With r2SCAN+U, we obtain for spinel CdIn2O4 in Fd-3m an E_form of -1.78 eV atom⁻¹. With DFT (r2SCAN), we obtain for Rb2KTaSe4 in C2/c an E_form of -1.31 eV atom⁻¹. Calculations on Te7SCl2 in P1 with r2SCAN+D4 yield a calculated band gap of 1.04 eV. With r2SCAN+U, we obtain for orthorhombic nickel manganese fluoride NiMnF₄ in Cmmm a theoretical density of 4.33 g/cm3 and an energy above the lowest-energy combination of other phases of 6 meV per atom. Calculations on hexagonal zinc indium sulfide Zn₂In₂S₅ in P6₃mc with hybrid DFT (HSE06) yield a calculated band gap of 0.86 eV. When Zn2In2S5 (P63mc) is measured, the optical gap is 2.65 eV (hexagonal, 77 K, from fundamental absorption edge). With DFT (r2SCAN), we obtain for rhombohedral thallium niobium fluoride TlNbF₆ in R-3m a cell volume per atom of 16.9 Å^3/atom. Calculations on rhombohedral sodium silver palladium bromide NaAgPdBr₆ in R3 with r2SCAN+rVV10 yield a cell volume per atom of 26.3 Å^3/atom. Calculations on orthorhombic potassium copper hafnium telluride KCuHfTe₃ in Cmcm with r2SCAN+rVV10 yield a total magnetic moment per atom of 0.00 Bohr magnetons per atom. Calculations on rhombohedral Sb₂TeSe₂ in R-3m with hybrid DFT (HSE06) yield a calculated direct gap Eg^dir of 0.60 eV. Calculations on tetragonal lanthanum iron arsenide LaFe₂As₂ in I4/mmm with DFT (r2SCAN) yield a bulk elastic modulus of 88 GPa. With the RPA on formation and cohesion (on PBEsol's orbitals), we obtain for trigonal CaBe₂AsP in P3m1 (remark: from grey As) a ΔEf^RPA of -0.78 eV atom⁻¹. With the learned potential PET-MAD, at its own relaxed structure and not DFT's, we obtain for monoclinic Ir₃Se₅I in Cm a mean atomic volume of the MLFF-optimized structure of 21.44 Å^3/atom, a MLIP formation energy (MLIP-relaxed structures) of -0.311 eV atom⁻¹ and a ΔE_MLIP vs. competing phases (all phases MLIP-relaxed) of 67 meV per atom. With DFT-PBE, we obtain for K4ZnAs2 in R-3m a calculated direct gap Eg^dir of 0.78 eV. Calculations on LiSCN in Pnma with DFT-PBE yield an E_form of -0.35 eV atom⁻¹. Calculations on triclinic Zn₅(ClO₄)(NO₃)₉ in P1 with r2SCAN+rVV10 yield a shear modulus of 14 GPa and a Young's modulus E of 36 GPa. With r2SCAN+U+rVV10, we obtain for tetragonal rubidium nickel chloride Rb₂NiCl₅ in P4/mmm a theoretical density of 3.01 g/cm3 and an energy above the lowest-energy combination of other phases of 71 meV per atom.